DFT results

Formula, Symmetry, System, Method, Remark, Result
bare Cu(111), -, "reaction [C6H6N]* + HfCp2Cl2 → Cl* + [C6H6N]Hf(C5H5)2Cl (HfCp2Cl2 = dichlorobis(cyclopentadienyl)hafnium) at a full inhibitor layer of aniline (bound by aniline → C6H6N* + ½ H2; 5.4 per nm²), less one molecule per cell,, 1.48 nm² cell, gas at 10 Pa", transition-state theory on r2SCAN+rVV10, "not checked against measurements; a surface atom is drawn up, over an unknown barrier; with estimated vibrations", k_B T² d ln k_des/dT for the gaseous product at 250 °C 1.13 eV; log10 of the product desorption prefactor in s⁻¹ (250 °C) 18.7; log10[k_des(product) (s⁻¹)] at 250 °C 7.8
theta-Al₂O₃, -, "V_O–F_O complex, ground-state configuration in each charge state", r2SCAN, not checked against measurements, "relaxation volume of the defect with charge +1, electron chemical potential at the VBM -0.8 Å^3; relaxation volume (charge state +1, electron reservoir at the CBM) 6.4 Å^3; dΔE_f/dε for (001) in-plane biaxial strain (positive in tension), q = +1, ε_F = 0 at the VBM 48 meV/%; strain coefficient of the formation energy for uniaxial stress along [100], tension positive, charge state q = +1, E_F = VBM -14 meV/%"
free-standing (111) slab of monoclinic (P21/c) Hf₀.₅Zr₀.₅O₂ with 5 cation layers, -, "ordering: alternating Hf/Zr planes, surface substitution: O → NH, 4 per face per cell, cell area: 49 Å²", one-shot HSE06 on r2SCAN+rVV10 orbitals and geometries, not checked against measurements, "surface formation energy (mean of both faces, relative to the crystal and free NH3 and H2O at 0 K) 2.6 J m-2; E − E_ref (ref.: bulk monoclinic P21/c with isolated NH₃ and H₂O at 0 K) 809.9 meV per cation; reaction energy ΔE per replacement of O with NH on the pristine film, consuming NH₃ and releasing H₂O (negative if favourable) 1.036 eV"
reaction Co(acac)2* → Co(CH3C(O)CHC(CH2)O)(acac)* + H* on Al/Co-terminated CoAl(110), -, acac: acetylacetonate, rev-vdW-DF2, -, breaking C-H bond distance at the TS 1.37 Å; TS imaginary mode frequency with a frozen slab (absolute value) 579 cm^-1; net charge on the adsorbate at the saddle point (Bader partitioning) -1.51 e
gas-phase dissociative ionization e⁻ + GeH3(OiPr) → GeH2(OiPr) + H⁺ + 2 e⁻, -, -, CCSD(T)//ωB97X-D3(BJ), not checked against measurements, thermochemical onset at 0 K 17.13 eV
OSG network (SiCOH) of composition Si₂₂C₂₂O₃₃H₆₆ with as many CH3 groups as silicon atoms, -, "reaction Si-CH3 + H2O → Si-OH + CH4 of one molecule with one Si-CH3 bond, at one 1.83 Å bond picked for a low product, with the attacked Si bonded to 3 O and 1 C, and the leaving C to 3 H and 1 Si at angles of 108°, 111° and 113° to the bond, in the product", r2SCAN+rVV10, the glass is a bond-switching model, q_Bader(attacked Si) 3.26 e; QTAIM charge of the molecule's O atom -1.46 e
3C-SiC, F-43m, "interstitial As, charge +5, no free-carrier scattering, 1e20 defects/cm³", HSE06 (partly with r2SCAN force constants) + T-matrix and Boltzmann transport, the same calculation in r2SCAN missed its lab check on dopants that give free carriers; the defect's scattering is probably a little low; may not be converged in the phonon mesh, phonon thermal conductivity at room temperature including only the defect's force-constant perturbation and not its mass 274 W/m·K
Sc–O bond cleavage in Sc(OH)₂(H₂O)-OSc(OH)₂(H₂O) (a cluster model of Sc₂O₃) by H₃PO₄ in aqueous solution, -, "1 M etchant, 3 more waters treated explicitly, bond from the metal to the incoming group forms first", ωB97M-V/SMD//B3LYP-D4, "this method missed its lab check; includes the metal's uptake of water; the metal may hold too few waters; forms with a further bridge, which can be much lower, were left out", "electronic energy change on forming the reactant complex from the isolated reactants -198.0 kJ mol⁻¹; ΔE‡_el (separated reactants → TS1, Sc-O bond formation) -194.2 kJ mol⁻¹; electronic energy of the pre-cleavage intermediate bearing a new non-water ligand on the metal, referenced to the free reactants -251.5 kJ mol⁻¹; relative electronic energy of TS2 (Sc-O scission, separated reactants as zero) -200.7 kJ mol⁻¹; electronic energy of the post-reaction complex with respect to the separated reactants -202.2 kJ mol⁻¹"